First-principles data

- trigonal BaCa2O3 in P-3m1, No. 164: DFT (r2SCAN) ρ_calc 4.58 g/cm^3, energy above the convex hull of competing phases 89 meV per atom, crystal binding energy relative to isolated atoms 5.43 eV per atom
- K2ZnGeTe4 in I-42m: r2SCAN+rVV10 net magnetic moment μ 0.0 μB/atom
- (001)-oriented orthorhombic Au2Si2Y5 surface in Cmce, No. 64: DFT (r2SCAN) γ_surf 1.2 J/m2
- tetragonal MgMn5O8 in I-4m2, No. 119: r2SCAN+U bulk modulus 143 GPa
- Fe13Zn3 in Amm2: DFT (r2SCAN) formation enthalpy 0.0 eV per atom
- (0001)-oriented trigonal Al2MoTi3 surface in P-3m1, No. 164: DFT (r2SCAN) γ_surf 2.4 J/m2
- (0001)-oriented trigonal AlLa2Pt6 surface in P-3m1, No. 164: RPBE ΔE_O (RPBE) 1.43 eV
- orthorhombic N3TaZr in Pnma, No. 62: DFT (r2SCAN) calculated minimum direct band gap 0.17 eV
- tetragonal O32SbV8Y7 in I-4, No. 82: r2SCANh calculated band gap 3.0 eV
- (001)-oriented monoclinic Al3Co2La3 surface in C2/m, No. 12, spin polarization neglected: DFT (r2SCAN) γ_surf 1.0 J/m2
- orthorhombic Cs2Mg3P4Sn in Ibam, No. 72: DFT (r2SCAN) bulk modulus 27 GPa
- orthorhombic NbSi in Immm, No. 71: DFT (r2SCAN) lowest antisite pair formation energy 4.18 eV